Calculated properties

Q: What does r2SCAN give for an O atom (bonded to 3 Ga; 3.20 Å from the defect) at interstitial H (charge +1; as a hydroxyl; nearest metals Zn at 2.3 Å, Zn at 2.6 Å, In at 2.7 Å, Ga at 2.7 Å and Zn at 2.7 Å) in amorphous InGaZnO4 cooled from the melt at 270 K/ps (remark: such values missed their lab check; a learned potential made the glass)?
A: The ¹⁷O quadrupolar coupling constant C_Q is 4.05 MHz and the ηQ is 0.67.

Task: estimate the r2SCAN result for an O atom (bonded to 1 In and 2 Ga; 3.45 Å from the defect) at an O vacancy holding one H (charge +1; as H on metal; the missing O was bonded to 1 In and 2 Ga; nearest metals Ga at 1.7 Å, Ga at 1.8 Å, In at 2.6 Å, Ga at 3.3 Å and In at 3.7 Å) in amorphous In-Ga-O with In:Ga = 1:5 (remark: such values missed their lab check; a learned potential made the glass).
Answer: ¹⁷O quadrupolar coupling constant C_Q 3.69 MHz and ηQ 0.81

Task: estimate the LAK on r²SCAN geometries result for an O atom (bonded to 2 In and 1 Ga; 2.90 Å from the defect) at an O vacancy (charge +2; the missing O was bonded to 3 In; nearest metals In at 2.5 Å, In at 2.6 Å, In at 2.9 Å, Ga at 3.1 Å and In at 3.2 Å) in amorphous In-Ga-O with In:Ga = 3:1 (remark: such values missed their lab check; a learned potential made the glass; includes a lasting rearrangement of the glass).
Answer: ¹⁷O quadrupolar coupling constant C_Q 3.68 MHz

Task: estimate the r²SCAN with semicore states result for an O atom (bonded to 3 In at 2.03 to 2.13 Å) in amorphous In-Ga-O with In:Ga = 2:1 (quenched, defect-free, sample ID 8) (remark: such values missed their lab check; a learned potential made the glass).
Answer: ¹⁷O quadrupolar coupling constant C_Q 4.82 MHz

Task: estimate the HSE06 on r²SCAN geometries result for an O atom (bonded to 1 In, 1 Ga and 2 Zn; 3.12 Å from the defect) at an O vacancy holding one H (charge +1; as H on metal; the missing O was bonded to 3 In and 1 Zn; nearest metals In at 2.2 Å, In at 2.5 Å, Zn at 2.5 Å, In at 2.5 Å and In at 3.0 Å) in a-In–Ga–Zn–O with cation ratio In:Ga:Zn = 1:3:6 (remark: such values missed their lab check; a learned potential made the glass).
Answer: ¹⁷O quadrupolar coupling constant C_Q 1.77 MHz

Q: What does LAK on r²SCAN geometries give for an O atom (bonded to 2 In and 1 Ga; 2.60 Å from the defect) at interstitial H (charge -1; as H on metal; nearest metals In at 1.8 Å, In at 2.1 Å, In at 3.1 Å, Ga at 3.3 Å and Ga at 3.3 Å) in amorphous In-Ga oxide (In:Ga = 1:1) (remark: such values missed their lab check; a learned potential made the glass; usually not the lowest form at this charge; includes a lasting rearrangement of the glass)?
A: The ¹⁷O quadrupolar coupling constant C_Q is 4.55 MHz.

Q: What does HSE06 on r²SCAN geometries give for an O atom (neighbours Ga at 1.91 Å (which has 4 O), Zn at 2.01 Å (3 O), Zn at 2.01 Å (4 O), Zn at 2.01 Å (4 O); 2.94 Å from the defect) at an O vacancy holding one H (charge +1; as H on metal; the missing O was bonded to 1 Ga and 3 Zn; nearest metals Zn at 1.7 Å, Zn at 2.3 Å, Zn at 2.5 Å, Zn at 2.6 Å and Ga at 3.3 Å) in amorphous Ga-Zn oxide (Ga:Zn = 1:2) (remark: such values missed their lab check; a learned potential made the glass; includes a lasting rearrangement of the glass)?
A: The ¹⁷O quadrupolar coupling constant C_Q is 2.15 MHz and the ηQ is 0.82.

Task: estimate the r²SCAN with semicore states result for an O atom (bonded to 2 Ga and 1 Zn at 1.81 to 2.07 Å) in a-In–Ga–Zn–O with cation ratio In:Ga:Zn = 1:4:1 (quenched, defect-free, sample ID 5) (remark: such values missed their lab check; a learned potential made the glass).
Answer: ¹⁷O quadrupolar coupling constant C_Q -4.74 MHz

Q: What does LAK on r²SCAN geometries give for an O atom (bonded to 2 Ga and 1 Zn; 3.77 Å from the defect) at interstitial H (charge -1; as a hydroxyl; nearest metals Ga at 2.5 Å, Zn at 2.5 Å, Zn at 2.5 Å, Ga at 3.0 Å and Ga at 3.0 Å) in amorphous Ga-Zn oxide (Ga:Zn = 2:1) (remark: such values missed their lab check; a learned potential made the glass; metals trap two of the electrons; includes a lasting rearrangement of the glass)?
A: The ¹⁷O quadrupolar coupling constant C_Q is 4.79 MHz.

Task: estimate the LAK on r²SCAN geometries result for an O atom (bonded to 2 In and 1 Ga; 3.84 Å from the defect) at interstitial H (charge +1; as a hydroxyl; nearest metals Ga at 2.3 Å, In at 2.6 Å, In at 2.6 Å, Ga at 2.7 Å and Ga at 2.7 Å) in amorphous In-Ga-O with In:Ga = 1:2 (remark: such values missed their lab check; a learned potential made the glass).
Answer: ¹⁷O quadrupolar coupling constant C_Q 4.11 MHz

Q: What does r2SCAN give for an O atom (bonded to 1 Ga and 3 Zn; to 2 Ga and 1 Zn without the defect; 3.22 Å from the defect) at interstitial H (charge -1; as a hydroxyl; nearest metals Zn at 2.4 Å, Ga at 2.5 Å, Ga at 2.6 Å, Zn at 2.7 Å and Ga at 3.0 Å) in amorphous Ga-Zn-O with Ga:Zn = 1:1 (remark: such values missed their lab check; a learned potential made the glass; metals trap two of the electrons; includes a lasting rearrangement of the glass)?
A: The ¹⁷O quadrupolar coupling constant C_Q is 3.39 MHz and the ηQ is 0.82.

Q: What does r2SCAN give for an O atom (bonded to 4 In; 2.87 Å from the defect) at an O vacancy holding two H (charge +2; as one H on metal and a hydroxyl; the missing O was bonded to 1 In and 2 Zn; nearest metals Zn at 1.7 Å, In at 2.1 Å, Zn at 2.5 Å, In at 3.4 Å and In at 3.5 Å) in amorphous In-Zn-O with In:Zn = 2:1 (remark: such values missed their lab check; a learned potential made the glass)?
A: The ¹⁷O quadrupolar coupling constant C_Q is 1.63 MHz and the ηQ is 0.14.

Q: What does LAK on r²SCAN geometries give for an O atom (neighbours Ga at 1.85 Å (which has 4 O), Zn at 1.92 Å (4 O), In at 2.06 Å (4 O); 3.03 Å from the defect) at an O vacancy (charge 0; the missing O was bonded to 1 In, 1 Ga and 1 Zn; nearest metals Ga at 1.7 Å, Zn at 1.7 Å, In at 2.9 Å, Ga at 3.1 Å and Ga at 3.2 Å) in a-In–Ga–Zn–O with cation ratio In:Ga:Zn = 1:2:1 (remark: such values missed their lab check; a learned potential made the glass; includes a lasting rearrangement of the glass)?
A: The ¹⁷O quadrupolar coupling constant C_Q is 5.48 MHz and the ηQ is 0.62.

Task: estimate the HSE06 on r²SCAN geometries result for an O atom (bonded to 1 In and 3 Zn; 2.55 Å from the defect) at interstitial H (charge -1; as a hydroxyl; nearest metals Zn at 2.1 Å, Zn at 2.3 Å, Zn at 2.4 Å, In at 2.5 Å and In at 2.7 Å) in a-In–Ga–Zn–O with cation ratio In:Ga:Zn = 2:1:3 (remark: such values missed their lab check; a learned potential made the glass; the structure isn't a minimum in HSE06; metals trap two of the electrons, and in HSE06 such forms are almost never as stable as charge +1; includes a lasting rearrangement of the glass; the sign means little, as η is near 1).
Answer: ¹⁷O quadrupolar coupling constant C_Q -3.49 MHz

Q: What does r²SCAN with semicore states give for an O atom (bonded to 2 In and 1 Ga at 1.82 to 2.33 Å) in a-In–Ga–Zn–O with cation ratio In:Ga:Zn = 3:2:1 (quenched, defect-free, sample ID 5) (remark: such values missed their lab check; a learned potential made the glass)?
A: The ¹⁷O quadrupolar coupling constant C_Q is 5.41 MHz.

Task: estimate the r2SCAN result for an O atom (bonded to 2 In and 2 Zn; 3.39 Å from the defect) at an O vacancy holding one H (charge -1; as H on metal; the missing O was bonded to 4 Zn; nearest metals Zn at 1.7 Å, Zn at 1.7 Å, Zn at 1.9 Å, Zn at 2.3 Å and Zn at 3.2 Å) in amorphous In-Zn-O with In:Zn = 1:2 (remark: such values missed their lab check; a learned potential made the glass; it may ionize in a larger cell; metals trap two of the electrons, and in HSE06 such forms are almost never as stable as charge +1; the sign means little, as η is near 1).
Answer: ¹⁷O quadrupolar coupling constant C_Q 2.76 MHz and ηQ 1